Calculated properties

According to hybrid DFT (HSE06), CrAg3S4 (space group I-42m) has a density of states within about 0.4 eV of the Fermi energy of 0.335 states/eV per atom, a spin polarization ratio near the Fermi energy of 73.82 % and a maximum site-projected spin moment of 1.975 μ_B.
According to DFT (LDA), Ca3InNSb2 (space group Immm) has a density of states within about 0.4 eV of the Fermi energy of 0.189 states/eV per atom.
At the hybrid DFT (HSE06) level, Ni substituting for Cr (14-fold site) in Cr (space group Pm-3n) (1 in 32) shows a density of states within about 0.4 eV of the Fermi energy of 0.475 states/eV per atom.
According to DFT (PBEsol), a neutral Zn monovacancy in LaPdCuZn (space group R3m) (32 atoms per supercell) has a density of states within about 0.4 eV of the Fermi energy of 0.572 states/eV per atom.